Au-Ag-Sn compound Au4Ag3Sn2 (C2/m), (1 0 0) face, 8.7 Å slab | r2SCAN meta-GGA | mean nearest-neighbor separation 2.789 angstrom | separation of the film's two opposite outermost atomic planes 7.019 angstrom | min. internuclear distance 2.756 angstrom
hafnium vanadium oxide HfV2O6 (C2/m), (1 1 0) face, 6.5 Å slab | HSE06 hybrid DFT | mean nearest-neighbor separation 1.765 angstrom | separation of the film's two opposite outermost atomic planes 5.981 angstrom | min. internuclear distance 1.677 angstrom
Mg-Pd-Cu compound MgPd2Cu (Fm-3m), (1 1 0) face, 8.6 Å slab | r2SCAN meta-GGA | mean nearest-neighbor separation 2.611 angstrom | separation of the film's two opposite outermost atomic planes 6.843 angstrom | min. internuclear distance 2.598 angstrom
MoRu7 (P-6m2), (11-20) surface, 5.4 Å film | r2SCAN meta-GGA | mean nearest-neighbor separation 2.512 angstrom | separation of the film's two opposite outermost atomic planes 4.050 angstrom | min. internuclear distance 2.462 angstrom
Zr-Ta-Zn compound Zr5TaZn4 (P4/mmm), (1 1 0) face, 9.4 Å slab | r2SCAN meta-GGA | mean nearest-neighbor separation 2.824 angstrom | separation of the film's two opposite outermost atomic planes 7.393 angstrom | min. internuclear distance 2.766 angstrom
La-Pt-Al compound LaPt3Al2 (Cmcm), (1 1 0) face, 19.0 Å slab | r2SCAN meta-GGA | mean nearest-neighbor separation 2.549 angstrom | separation of the film's two opposite outermost atomic planes 18.75 angstrom | min. internuclear distance 2.429 angstrom
Rh-Ni-Al compound RhNi3Al4 (P4/mmm), (1 1 0) face, 10.2 Å slab | r2SCAN meta-GGA | mean nearest-neighbor separation 2.455 angstrom | separation of the film's two opposite outermost atomic planes 8.417 angstrom | min. internuclear distance 2.384 angstrom
cesium rubidium indium oxide CsRbIn2O2 (Cm), (0 1 0) face, 7.1 Å slab | HSE06 hybrid DFT | mean nearest-neighbor separation 2.400 angstrom | separation of the film's two opposite outermost atomic planes 5.733 angstrom | min. internuclear distance 2.100 angstrom
Au2SnSb2 (R-3m), (0001) surface, 8.0 Å film | r2SCAN meta-GGA | mean nearest-neighbor separation 2.731 angstrom | separation of the film's two opposite outermost atomic planes 5.777 angstrom | min. internuclear distance 2.681 angstrom
Mg-Sc-Pt compound Mg2Sc2Pt3 (R-3m), (10-11) face, 11.6 Å slab | r2SCAN meta-GGA | mean nearest-neighbor separation 2.630 angstrom | separation of the film's two opposite outermost atomic planes 10.50 angstrom | min. internuclear distance 2.538 angstrom
KGeO6I (P312), (11-20) face, 7.6 Å slab | HSE06 hybrid DFT | mean nearest-neighbor separation 1.894 angstrom | separation of the film's two opposite outermost atomic planes 7.528 angstrom | min. internuclear distance 1.651 angstrom
Bi2STeI2 (Pm), sheet, 3 layers | HSE06+D3 | mean nearest-neighbor separation 2.921 angstrom | z_max − z_min of the atomic positions 17.83 angstrom | mean interlayer distance 6.998 angstrom